{"compound": "H4SnNI3", "space_group": "R3", "method": "MACE-MPA-0 (machine-learned potential)", "bulk modulus K [GPa]": 9}
{"compound": "Ir4N", "space_group": "Pm-3m", "method": "MACE-MPA-0 (machine-learned potential)", "bulk modulus K [GPa]": 283}
{"compound": "GaAl2B2P5", "space_group": "R3m", "method": "PET-MAD-S 1.6 (machine-learned potential)", "bulk modulus K [GPa]": 104}
{"compound": "Ti2FeCu9", "space_group": "P4/mmm", "system": "same cell size and shape as Ti2FeNi9", "method": "DFT (PBEsol)", "bulk modulus K [GPa]": 252}
{"compound": "LiVTe2", "space_group": "P63/mmc", "system": "same cell size and shape as LiNbTe2", "method": "PET-MAD-S 1.6 (machine-learned potential)", "bulk modulus K [GPa]": 38}
{"compound": "Rb5AgO2Se", "space_group": "P4/mmm", "method": "MACE-MPA-0 (machine-learned potential)", "bulk modulus K [GPa]": 21}
{"compound": "AgSc2AsSe2", "space_group": "I-4m2", "method": "PET-OMat-S (machine-learned potential)", "bulk modulus K [GPa]": 48}
{"compound": "TiPtGa", "space_group": "P63/mmc", "method": "r2SCAN meta-GGA", "bulk modulus K [GPa]": 179}
{"compound": "MnPd3Ni4", "space_group": "Immm", "method": "MACE-MPA-0 (machine-learned potential)", "bulk modulus K [GPa]": 166}
{"compound": "CoNi4", "space_group": "I4/m", "method": "DFT-LDA", "bulk modulus K [GPa]": 258}
{"compound": "Cd3Zn3SSe5", "space_group": "P3m1", "method": "PET-OMat-S+D3(BJ) (machine-learned potential)", "bulk modulus K [GPa]": 56}
{"compound": "Al2SeS", "space_group": "P21/m", "system": "on the lattice of Ga2SeS", "method": "rev-vdW-DF2", "bulk modulus K [GPa]": 35}
{"compound": "Ti2CoCu", "space_group": "I4/mmm", "method": "r2SCAN meta-GGA", "bulk modulus K [GPa]": 135}
{"compound": "C4H24Cl2N8NiO8Te4", "space_group": "P-1", "method": "rVV10", "bulk modulus K [GPa]": 17}
{"compound": "L10 VIr", "method": "DFT (PBEsol)", "bulk modulus K [GPa]": 302}
{"compound": "TiTe3", "space_group": "P4/mmm", "method": "MACE-MPA-0 (machine-learned potential)", "bulk modulus K [GPa]": 49}
{"compound": "NiMoH6", "space_group": "R-3m", "method": "r2SCAN meta-GGA", "bulk modulus K [GPa]": 157}
{"compound": "Ta8Pt", "space_group": "I4/mmm", "method": "PET-MAD-S 1.6 (machine-learned potential)", "bulk modulus K [GPa]": 154}
{"compound": "BiInF6", "space_group": "P-3", "method": "SevenNet-l3i5 (machine-learned potential)", "remark": "doubtful: it relaxed to a cell whose proportions differ from the given one's by over 8%", "bulk modulus K [GPa]": 12}
{"compound": "Cr7Si", "space_group": "Pm-3", "method": "DFT-LDA", "bulk modulus K [GPa]": 285}
{"compound": "Ga3AlBSb5", "space_group": "R3m", "method": "DFT (PBEsol)", "bulk modulus K [GPa]": 58}
{"compound": "FeIn3", "space_group": "P42/mnm", "method": "DFT (PBEsol)", "bulk modulus K [GPa]": 88}
{"compound": "GaNbO4", "space_group": "P2/c", "method": "DFT (PBEsol)", "bulk modulus K [GPa]": 204}
{"compound": "Sc3PtZn2", "space_group": "P-3m1", "method": "PET-OMat-S (machine-learned potential)", "bulk modulus K [GPa]": 93}
{"compound": "MgIn2Se2Te2", "space_group": "C2", "method": "HSE06 hybrid DFT", "bulk modulus K [GPa]": 26}
{"compound": "Co2PtAl3", "space_group": "P3m1", "method": "SevenNet-0 (machine-learned potential)", "bulk modulus K [GPa]": 139}
{"compound": "InAlCl6", "space_group": "C2", "method": "PET-OMat-S+D3(BJ) (machine-learned potential)", "bulk modulus K [GPa]": 18}
{"compound": "LiZnBN2", "space_group": "I-4m2", "method": "HSE06 hybrid DFT", "bulk modulus K [GPa]": 99}
{"compound": "SrLi6Zn4", "space_group": "P-6m2", "system": "same cell size and shape as SrMg6Zn4", "method": "DFT (PBEsol)", "bulk modulus K [GPa]": 18}
{"compound": "Cu2AlGaSSe3", "space_group": "P1", "method": "DFT (PBEsol)", "bulk modulus K [GPa]": 76}
{"compound": "Ti2CrCoPt2Al2", "space_group": "Pmmm", "method": "PET-OMat-S (machine-learned potential)", "bulk modulus K [GPa]": 172}
{"compound": "Ac2CrAlO6", "space_group": "P4/mmm", "method": "HSE06 hybrid DFT", "remark": "not the ground state", "bulk modulus K [GPa]": 201}